First-principles data

Calculations on a Tc atom occupying an Al lattice site in w-aluminum nitride (charge -2, spin 2, about Cs symmetry, nucleus: Al with 4 N at 1.81 to 1.90 Å, 3.24 Å from the atom with the most spin) with DD-PBE0 on HSE06 geometries yield a ²⁷Al nuclear quadrupole coupling constant (NQCC) of -5.21 MHz and a net unpaired spin inside the atomic Voronoi polyhedron of 0.015 electrons. With DD-PBE0 on HSE06 geometries, we obtain for Ca on Al's site next to Ge on Al's site in α-Al2O3 [R-3c] (charge -1, spin 1/2, about C3 symmetry, nucleus: Al with 6 O at 1.84 to 1.99 Å, 3.51 Å from the atom with the most spin, mean of 3 alike) (remark: this charge is never the stable one) a ²⁷Al nuclear quadrupole coupling constant (NQCC) of 2.96 MHz and a net unpaired spin inside the atomic Voronoi polyhedron of 0.003 electrons.